DFT results

We ran DFT-r2SCAN on WSi2 in P2/m and found that its enthalpy of formation is -0.28 eV/atom. When WSi2 (tetragonal, I4/mmm) is measured, the formation enthalpy is -91.5 kJ/mol.
When Y2SeI2 in P-3m1 is calculated with r2SCAN+rVV10, the enthalpy of formation is -1.75 eV/atom.